compound  space group  system  lab value  functional  remark  result
Ti5In4Ga  P4/mmm  +3% uniaxial strain along [110]  -  r²SCAN-L  -  near-Fermi-level density of states (DOS, window half-width ≈ 0.2 eV) 0.806 states/eV per atom
CaYZn2Ga4  Amm2  -  -  MS0  -  near-Fermi-level density of states (DOS, window half-width ≈ 0.2 eV) 0.348 states/eV per atom
Zr6C  #162  -  -  hybrid DFT (HSE06)  -  near-Fermi-level density of states (DOS, window half-width ≈ 0.2 eV) 0.501 states/eV per atom; Voigt–Reuss–Hill shear modulus 64.70 GPa; Hill Young's modulus EH 161.6 GPa; c11 195.5 GPa; c12 62.80 GPa; c13 61.28 GPa
Re2Se3Te  P3m1  -  -  r²SCAN+rVV10  -  near-Fermi-level density of states (DOS, window half-width ≈ 0.2 eV) 0.977 states/eV per atom
1T-TiSe2  -  under uniaxial strain of +1.5% in the [11-20] direction  -  r²SCAN+D3(BJ)  -  near-Fermi-level density of states (DOS, window half-width ≈ 0.2 eV) 0.215 states/eV per atom; ⟨vF⟩ 3.074 10⁵ m/s; total energy per atom referenced to zero strain 1.583 meV/atom; uniaxial stress (tension positive) 1.629 GPa
As2O2Se  I4/mmm  -  -  WC  -  near-Fermi-level density of states (DOS, window half-width ≈ 0.2 eV) 0.064 states/eV per atom
Fe3Se4  #12  under uniaxial strain of -3% in the [100] direction  unstrained Fe3Se4 (monoclinic, pseudo NiAs type, C2/m): ordered moment = 2.27 μB (powder, for Fe, 4.2 K, Fe(2) site, 4(i), neutron diffraction)  DFT (PBEsol)  -  near-Fermi-level density of states (DOS, window half-width ≈ 0.2 eV) 0.833 states/eV per atom; maximum spin magnetic moment on a single atom 0.000 μB; total energy per atom referenced to zero strain 0.537 meV/atom; uniaxial stress (tension positive) -1.132 GPa
Bi  Pnma  started as P21/m  -  SCAN+rVV10  doubtful: the k-mesh, or the interpolation on it, may be too coarse  near-Fermi-level density of states (DOS, window half-width ≈ 0.2 eV) 0.436 states/eV per atom; ⟨vF⟩ 6.486 10⁵ m/s
Co6PtPd  #123  under uniaxial strain of +1.2% in the [110] direction  -  DFT (PBEsol)  -  near-Fermi-level density of states (DOS, window half-width ≈ 0.2 eV) 1.165 states/eV per atom; spin polarization P close to the Fermi level -71.21 %; maximum spin magnetic moment on a single atom 1.776 μB; uniaxial stress (tension positive) 3.460 GPa
CuCdGe2As4  #82  -  -  rev-vdW-DF2  doubtful: the average over energy may be far from the value at the Fermi level itself, and can even change the other way  near-Fermi-level density of states (DOS, window half-width ≈ 0.2 eV) 0.462 states/eV per atom
Pt3Au  #65  -  -  WC  -  near-Fermi-level density of states (DOS, window half-width ≈ 0.2 eV) 1.216 states/eV per atom; ⟨vF⟩ 3.781 10⁵ m/s
BaAl2SnO6  P4/mmm  -  -  DFT-LDA  -  near-Fermi-level density of states (DOS, window half-width ≈ 0.2 eV) 0.240 states/eV per atom
Hf3Ga3Al2  Pmmm  -  -  mBEEF  -  near-Fermi-level density of states (DOS, window half-width ≈ 0.2 eV) 0.449 states/eV per atom
NbCo3NiAg  #160  -  -  OFR2  -  near-Fermi-level density of states (DOS, window half-width ≈ 0.2 eV) 0.911 states/eV per atom; spin polarization P close to the Fermi level -38.76 %; maximum spin magnetic moment on a single atom 1.212 μB
Ta2Pd4Ag3  #12  -  -  DFT-LDA  -  near-Fermi-level density of states (DOS, window half-width ≈ 0.2 eV) 0.336 states/eV per atom
TiMnFe2  #123  -  -  DFT (PBEsol)  -  near-Fermi-level density of states (DOS, window half-width ≈ 0.2 eV) 1.023 states/eV per atom; ⟨vF⟩ 2.180 10⁵ m/s; maximum spin magnetic moment on a single atom 2.288 μB; MAE per atom (> 0 for easy axis) -0.011 meV/atom; MAE per unit volume (positive for easy-axis anisotropy) -0.156 MJ/m³; local orbital moment on the most magnetic species 0.023 μB
TaMo2B2  #127  +0.8% equibiaxial strain in (001)  -  hybrid DFT (HSE06)  -  near-Fermi-level density of states (DOS, window half-width ≈ 0.2 eV) 0.383 states/eV per atom; total energy per atom referenced to zero strain 2.939 meV/atom; mean in-plane stress σ∥ (positive = tensile) 5.059 GPa
Mo2TiSi2C5  #156  -  -  hybrid DFT (HSE06)  -  near-Fermi-level density of states (DOS, window half-width ≈ 0.2 eV) 0.346 states/eV per atom
La2TbAg  #123  -  -  hybrid DFT (HSE06)  -  near-Fermi-level density of states (DOS, window half-width ≈ 0.2 eV) 0.885 states/eV per atom; spin polarization P close to the Fermi level -18.28 %; maximum spin magnetic moment on a single atom 6.640 μB
CoNi2  #164  -  -  DFT (PBEsol)  -  near-Fermi-level density of states (DOS, window half-width ≈ 0.2 eV) 1.185 states/eV per atom; ⟨vF⟩ 3.079 10⁵ m/s; spin polarization P close to the Fermi level -73.70 %; maximum spin magnetic moment on a single atom 1.668 μB; MAE per atom (> 0 for easy axis) 0.100 meV/atom; MAE per unit volume (positive for easy-axis anisotropy) 1.538 MJ/m³
1T-VS2  #164  -  -  PBEsol+SOC  -  near-Fermi-level density of states (DOS, window half-width ≈ 0.2 eV) 0.727 states/eV per atom
Hf3NbMn4  Pmmm  -  -  DFT (PBEsol)  -  near-Fermi-level density of states (DOS, window half-width ≈ 0.2 eV) 1.026 states/eV per atom
Co2Ni2Cu3  #44  at a pressure of 16 GPa  -  optB88-vdW  -  near-Fermi-level density of states (DOS, window half-width ≈ 0.2 eV) 1.012 states/eV per atom; spin polarization P close to the Fermi level -66.58 %; maximum spin magnetic moment on a single atom 1.458 μB
PdNiInSb  #99  -  -  hybrid DFT (HSE06)  -  near-Fermi-level density of states (DOS, window half-width ≈ 0.2 eV) 0.293 states/eV per atom; ⟨vF⟩ 7.707 10⁵ m/s
La3In4Ge2  C2/m  +3% biaxial strain in the (001) plane, other dimensions held  -  DFT (PBEsol)  -  near-Fermi-level density of states (DOS, window half-width ≈ 0.2 eV) 0.455 states/eV per atom; total energy per atom referenced to zero strain 23.11 meV/atom; mean in-plane stress σ∥ (positive = tensile) 4.207 GPa
TiVO4  #119  at the lattice parameters of TiNbO4  -  DFT-LDA  -  near-Fermi-level density of states (DOS, window half-width ≈ 0.2 eV) 0.618 states/eV per atom; spin polarization P close to the Fermi level 95.44 %; maximum spin magnetic moment on a single atom 0.976 μB
CaHgAs  #186  at the lattice parameters of CaAuAs  -  hybrid DFT (HSE06)  -  near-Fermi-level density of states (DOS, window half-width ≈ 0.2 eV) 0.318 states/eV per atom
ordered Ge1.5Si0.5C  #44  -  -  DFT (PBEsol)  -  near-Fermi-level density of states (DOS, window half-width ≈ 0.2 eV) 0.244 states/eV per atom
Nb2Co3Al  #123  -  -  PBEsol+SOC  -  near-Fermi-level density of states (DOS, window half-width ≈ 0.2 eV) 0.892 states/eV per atom
SnGePb4  Cm  -  -  hybrid DFT (HSE06)  -  near-Fermi-level density of states (DOS, window half-width ≈ 0.2 eV) 0.169 states/eV per atom
Li3MgCd4  #115  -  -  DFT (PBEsol)  -  near-Fermi-level density of states (DOS, window half-width ≈ 0.2 eV) 0.273 states/eV per atom
Cr3Co4Sn2  #164  -  -  DFT (r2SCAN)  not the ground state  near-Fermi-level density of states (DOS, window half-width ≈ 0.2 eV) 0.626 states/eV per atom; spin polarization P close to the Fermi level 65.40 %; maximum spin magnetic moment on a single atom 2.594 μB